Calculated properties

reaction B(SH)(g) + e⁻ → B⁺(g) + SH⁻(g) + e⁻ | ωB97M-V//ωB97X-D3(BJ) (remark: not checked against measurements) | thermochemical threshold energy at 0 K: 10.16 eV
nitrogen–zinc neutral-atom pair in isolation, spin-polarized (unrestricted), lowest state found | scalar-relativistic MP2 (remark: less sure, as one determinant describes the pair poorly; unlike r2SCAN's) | net number of unpaired spins (1.5 Å apart): 3 | net number of unpaired spins (1.6 Å apart): 3
ferroelectric LiO3Ta, H-on-O substitution, using elemental reference phases for the atomic chemical potentials | HSE06 (remark: not checked against measurements) | formation energy with Fermi level in mid gap: 3.27 eV | most stable charge with Fermi level in mid gap: 1 e | formation energy with Fermi level at valence band top (charge +1): 0.53 eV | formation energy with Fermi level at valence band top (charge 0): 5.52 eV
W(110) (clean surface), reaction MoO2Cl2 → MoO2Cl* + Cl* at a full inhibitor layer of dichlorodimethylsilane (bound by SiMe2Cl2 → SiC2H6* + 2 Cl*; 2.0 per nm²), less one molecule per cell,, 1.48 nm² supercell | rev-vdW-DF2//r²SCAN+rVV10 (remark: not checked against measurements) | reaction energy (from the separated reactants to the adsorbed products): -4.11 eV
amorphous InGaZnO4 of low density (4.75 g/cm³), O atom (bonded to 3 In; 2.85 Å from the defect) at interstitial H (charge -1; as H on metal; nearest metals Ga at 1.6 Å, In at 2.2 Å, Zn at 3.5 Å, Zn at 3.8 Å and In at 4.0 Å) | r2SCAN (remark: such values missed their lab check; a learned potential made the glass; usually not the lowest form at this charge) | quadrupole coupling C_Q of ¹⁷O: 3.53 MHz | field-gradient asymmetry η: 0.49
interstitial O near the interface of amorphous Al2O3 on amorphous InGaZn4O7, 2.5 Å into the amorphous InGaZn4O7 from interface 2, bonded to 3 In at charge 0, bonded to 3 In at charge -2 | r2SCAN (remark: one site in one model; the glass itself may hold the carrier; includes a wider rearrangement of the stack; the defect moves or rebonds away from this site; not converged with the cell's size; the same calculation in HSE06 missed its lab check) | transition level above valence band of amorphous InGaZn4O7 (0/-2): 0.90 eV
Mo (Im-3m), free-standing (110) nanofilm (thickness 1.12 nm), 5 ML thick | r2SCAN (remark: not checked against measurements) | excess energy over the bulk crystal (0 K): 0.533 eV/atom | excess energy per nominal surface area (0 K): 3.03 J/m²
gaseous MgHEt⁻, doublet, anion of: ethylhydridomagnesium | ωB97X-D3(BJ) (remark: the ion is at best metastable) | zero-point energy: 1.812 eV
bis(N,N'-diisopropylacetamidinato)iron adsorbed on bare Cu(111), coverage 0.67 per nm², intact | r²SCAN+rVV10 (remark: partly dissociated, with a bond stretched by over 18%) | shortest bond from adsorbate Fe to surface Cu: 2.49 Å | shortest bond from adsorbate N to surface Cu: 2.09 Å | largest change in Fe-N bond length on adsorption: 1.159 Å | largest change in C-N bond length on adsorption: 0.065 Å | largest change in C-H bond length on adsorption: 0.013 Å
Si(100)-(2×1) slab with one OH at the same end of every dimer in a row and one H at the opposite end, O atom (in a molecule with no bond to the surface; bonded to H and C; accepting an H bond from O, donating an H bond to O) of intact adsorbed EtOH, surface concentration Γ = 0.85 nm⁻² | r²SCAN+rVV10 | bond length O-H: 0.98 Å | bond length O-C: 1.43 Å | hydrogen-bond length from H to its acceptor (accepted from O): 1.64 Å | hydrogen-bond length from H to its acceptor (donated to O): 1.79 Å | height above the adsorbate-free surface's top heavy atom: 1.4 Å
periclase (MgO), In-on-Mg substitution, charge +1, defect conc. 1E20 cm-3, w/o free-carrier scattering | HSE06 (partly with r²SCAN force constants) + T-matrix and Boltzmann transport (remark: the same calculation in r2SCAN missed its lab check on dopants that give free carriers; the defect's scattering is probably a little low) | reduction of the lattice thermal conductivity at 300 K: 25 % | added thermal resistivity at 300 K: 6.1 m K/kW
AlFI2(a) → AlFI(a) + I(a) on the Al-terminated (110) face of Al3Ti | r²SCAN+rVV10//rev-vdW-DF2 (remark: this method puts whole depositions too far uphill) | reaction energy (each species adsorbed separately): 0.19 eV